DFT results

formula  space group  functional  net spin moment [μ_B/atom]
cubic Fe12NiPd3  Pm-3m, no. 221  DFT (LDA)  2.18